Simulation summary

Calculations on a sheet of MoNbS4 with DFT-r2SCAN (remark: doubtful) yield an average DOS within approximately ±0.4 eV of the Fermi level of 0.410 states/eV per atom. Calculations on cubic FeRuSr$_{2}$O$_{6}$ (#225) with DFT-PBE (remark: not the ground state; doubtful) yield an average DOS within approximately ±0.4 eV of the Fermi level of 0.462 states/eV per atom.